DFT results

Crystal & Symmetry & System & Theory & Remark & Result \\
\hline
ordered GeS1.5Te0.5 & P3m1 & lattice fixed to that of Hf2S3Te & rVV10 & doubtful: this method may have relaxed the cell to another structure than the given one & DOS near E_F (about ±0.2 eV) 0.554 states/eV per atom \\
CaCu2Al & R-3m & - & r2SCAN+D3(BJ) & - & DOS near E_F (about ±0.2 eV) 0.395 states/eV per atom; average v_F 7.993 10⁵ m/s \\